When Al2AsSb (#160) ((0001) plane strained biaxially by +0.75%) is calculated with MACE-MPA-0 (machine-learned potential), the E_strained − E_unstrained is 1.067 meV atom⁻¹ and the mean in-plane stress σ∥ (positive = tensile) is 0.854 GPa. We ran EAM (force field) on Fe3CoPt3Ni5 (#25) ((001) plane strained biaxially by -1.5%) and found that its E_strained − E_unstrained is 2.327 meV atom⁻¹ and its mean in-plane stress σ∥ (positive = tensile) is -2.228 GPa. We ran PET-OMat-S (machine-learned potential) on Hf2Zr2C3N (R-3m) (+1% biaxial strain in the (0001) plane) and found that its E_strained − E_unstrained is 3.872 meV atom⁻¹ and its mean in-plane stress σ∥ (positive = tensile) is 4.824 GPa. When Mo2SeTe3 (#187) ((0001) plane strained biaxially by -1%) is calculated with rev-vdW-DF2, the E_strained − E_unstrained is 2.640 meV atom⁻¹ and the mean in-plane stress σ∥ (positive = tensile) is -1.702 GPa.